Cu replacing Si at the coincidence heterointerface of CoSi(001) in the B20 structure and the Ti-terminated (111) face of TiN, Si replaced by a solute atom 1.0 Å from the interface, coverage one solute per 1.15 nm², 6 and 15 surface cells matched, relative rotation 0°, TiN strained 1.5% and -2.4% | r2SCAN meta-GGA (remark: not checked against measurements; an idealized interface, with no sites tried inside the TiN; r2SCAN probably overstates its magnetism; the host has moments that may be an artifact; the interface was relaxed in a higher electronic state) | E_seg vs. substitutional solute in bulk CoSi (E_seg < 0: segregation favored): -0.44 eV